Computed values

At the HSEsol level, a sheet of PbGeAs2 (Cm) (2 layers) shows an electron affinity (EA) of 4.5 eV.
At the PBE level, a sheet of ordered AlTe0.5Se0.5 (remark: doubtful) shows an electron affinity (EA) of 3.6 eV.
At the HSE06 level, the (110) cubic GaSb surface (6.5 Å film) shows an electron affinity (EA) of 4.5 eV. Measurements on it find an electron affinity of 4.06 eV (single crystal, (110) face, photoelectric threshold minus gap).
According to SCAN, the (010) surface of Si2N2O (Cmc21) (11.1 Å film) has an electron affinity (EA) of 3.4 eV.